Simulation summary

We ran r2SCAN+rVV10 on the (0001) surface of ilmenite CdTiO3 (R-3) (atoms: as cut, against: CdTe) and found that its ionisation potential from a semi-local functional is 4.34 eV and its depth of the conduction band minimum below the vacuum level in semilocal DFT is 0.86 eV.

When a neutral Si vacancy in CaVSiO5 (P21/c) (Si-rich) is calculated with r2SCAN+U, the formation energy is 7.86 eV.

When strontium zinc tantalate (Sr3ZnTa2O9) (P-3m1) is calculated with DFT (r2SCAN), the G is 71 GPa and the E-modulus is 187 GPa.

We ran DFT (r2SCAN) on Cd2 Sn1 Y1 (P4/mmm) and found that its density is 7.55 g/cm3, its energy relative to competing phases is -9 meV atom⁻¹, its cohesive energy is 2.84 eV per atom and its DOS at E_F is 0.30 per eV per atom.

We ran DFT (r2SCAN) on Cu1 Rb2 S4 V1 (Fddd) and found that its formation energy from the elements is -1.22 eV per atom.

We ran r2SCAN+rVV10 on Cd2TeS (R3m) and found that its formation energy from the elements is -0.60 eV per atom.

We ran r2SCAN+U on the (110) facet of C6 Ca3 Fe1 Mg2 O18 (P-1) and found that its H2O adsorption energy at a metal or metalloid cation site is -0.94 eV, its NH3 adsorption energy at a metal or metalloid cation site is -0.98 eV and its H2O adsorption energy minus NH3 adsorption energy on a metal/metalloid cation is 0.03 eV.

We ran DFT-PBEsol on the (01-18) facet of Hf1 N4 Zr3 (R-3m) and found that its E_vac − E_F is 2.35 eV.

When the (110) facet of Heusler Co2TiSn is calculated with BEEF-vdW, on RPBE's structures, the E_ads(H) from BEEF-vdW is -0.68 eV, the E_ads(N) from BEEF-vdW is -1.42 eV and the hydrogen adsorption energy minus nitrogen adsorption energy with the BEEF-vdW functional is 0.74 eV.

When TiNb5C6 (C2/m) is calculated with DFT (LDA), the magnetic moment per atom is 0.00 μB per atom.

When a Fe interstitial in As1 Cd2 Sb3 Sn2 (C2) is calculated with the study of a defect (r2SCAN+rVV10, against HSE06's band edges), the defect formation energy at mid-gap under the most favorable growth conditions is 1.89 eV and the formation energy of the interstitial with the Fermi level at midgap, referenced to the pure element is 1.89 eV.

When the (021) facet of Al3 Ca2 Pt4 (Cmce) is calculated with DFT (r2SCAN), the E_vac − E_F is 3.47 eV.

When orthorhombic cesium strontium chloride (Pnma) (start: r²SCAN) is calculated with G0W0@r2SCAN, the smallest vertical quasi-particle gap at the G₀W₀ level with an r²SCAN reference is 8.63 eV and the ΔE_g (direct minus fundamental, G0W0 from r²SCAN) is 0.05 eV.

We ran r2SCAN+rVV10 on the (041) facet of Ir1 Sr3 (Cmcm) and found that its specific surface energy is 0.44 J/m².

When PbTi2SnO6 (Amm2) is calculated with r2SCAN+U, the bulk modulus B is 75 GPa.

When the (100) facet of Na1 Pt2 Zn4 (P4_2/mnm) is calculated with DFT (r2SCAN), the E_vac − E_F is 3.27 eV.